Simulation summary

SiO2(101) (α-cristobalite, single SiOH: 4.9 nm⁻²), N atom (in H2HfI2N; bonded to 2 H and Hf; accepting an H bond from O) of the adsorbed product of the step O-HfI3* + NH3 → O-HfI2(NH2)* + HI (earlier: HfI4 binds at O-H and loses I as HI), surface coverage 0.61 nm⁻²
functional: PBEsol ΔSCF on r2SCAN+rVV10 geometries
remark: not checked against measurements; the product may have lower forms
core-level N 1s binding-energy shift (relative to N bonded to 3 H in gaseous NH3): -1.64 eV